DFT results

Formula	Space group	Method	Density of states within about 0.4 eV of the Fermi level [states/eV per atom]
tetragonal Ru2SrGeP	I4mm	PBEsol	0.460
monoclinic Ir-Rh-Al-Ga compound Ir3Rh15Al17Ga	Cm	HSE06	0.228